amorphous In-Zn oxide (In:Zn = 2:1), In atom (bonded to 5 O at 2.11 to 2.17 Å), defect-free, quenched sample 7; r2SCAN with semicore states (remark: such values missed their lab check, which had only other elements; a learned potential made the glass); ¹¹⁵In quadrupolar coupling constant C_Q: 208 MHz
amorphous indium gallium oxide with an atomic In:Ga ratio of 1:1, In atom (bonded to 6 O at 2.05 to 2.57 Å), defect-free, melt-quenched sample 8; r2SCAN with semicore states (remark: such values missed their lab check, which had only other elements; a learned potential made the glass); ¹¹⁵In quadrupolar coupling constant C_Q: 303 MHz
a-InGaZnO (In:Ga:Zn = 4:1:1), In atom (bonded to 6 O; 3.89 Å from the defect) at an O vacancy holding one H (charge -1; as H on metal; the missing O was bonded to 4 In; nearest metals In at 1.6 Å, In at 2.0 Å, In at 2.3 Å, In at 2.7 Å and In at 3.8 Å); LAK on r2SCAN geometries (remark: such values missed their lab check, which had only other elements; a learned potential made the glass; it may ionize in a larger cell; metals trap two of the electrons, and in HSE06 such forms are almost never as stable as charge +1); ¹¹⁵In quadrupolar coupling constant C_Q: -200 MHz
amorphous In-Zn oxide (In:Zn = 1:1), In atom (bonded to 4 O; to 5 O without the defect; 3.81 Å from the defect) at an O vacancy (charge +2; the missing O was bonded to 3 In and 1 Zn; nearest metals In at 2.0 Å, Zn at 2.2 Å, In at 2.4 Å, In at 2.5 Å and In at 3.5 Å); r²SCAN (remark: such values missed their lab check, which had only other elements; a learned potential made the glass); ¹¹⁵In quadrupolar coupling constant C_Q: -326 MHz; quadrupolar asymmetry: 0.48
a-InGaZnO (In:Ga:Zn = 10:1:1), In atom (bonded to 5 O; 3.81 Å from the defect) at an O vacancy holding one H (charge -1; as H on metal; the missing O was bonded to 2 In and 1 Ga; nearest metals In at 1.6 Å, In at 2.1 Å, Ga at 2.4 Å, Zn at 3.6 Å and In at 3.9 Å); LAK on r2SCAN geometries (remark: such values missed their lab check, which had only other elements; a learned potential made the glass; it may ionize in a larger cell; metals trap two of the electrons, and in HSE06 such forms are almost never as stable as charge +1); ¹¹⁵In quadrupolar coupling constant C_Q: 235 MHz
amorphous indium zinc oxide with an atomic In:Zn ratio of 1:2, In atom (bonded to 4 O; to 5 O without the defect; 2.84 Å from the defect) at an O vacancy (charge 0; the missing O was bonded to 1 In and 3 Zn; nearest metals Zn at 1.5 Å, Zn at 1.7 Å, Zn at 1.8 Å, In at 2.8 Å and In at 2.9 Å); LAK on r2SCAN geometries (remark: such values missed their lab check, which had only other elements; a learned potential made the glass; the sign means little, as η is near 1); ¹¹⁵In quadrupolar coupling constant C_Q: -88 MHz
amorphous In2O3, In atom (bonded to 5 O; 3.56 Å from the defect) at an O vacancy (charge +2; the missing O was bonded to 4 In; nearest metals In at 2.5 Å, In at 2.5 Å, In at 2.5 Å, In at 2.7 Å and In at 3.5 Å); HSE06 on r2SCAN geometries (remark: such values missed their lab check, which had only other elements; a learned potential made the glass); ¹¹⁵In quadrupolar coupling constant C_Q: 258 MHz
a-InGaZnO (In:Ga:Zn = 2:1:3), In atom (bonded to 5 O; to 6 O without the defect; 2.44 Å from the defect) at an O vacancy (charge +2; the missing O was bonded to 2 In and 2 Zn; nearest metals In at 2.4 Å, In at 2.4 Å, Zn at 2.6 Å, Zn at 3.4 Å and Zn at 3.5 Å); r²SCAN (remark: such values missed their lab check, which had only other elements; a learned potential made the glass); ¹¹⁵In quadrupolar coupling constant C_Q: 237 MHz; quadrupolar asymmetry: 0.58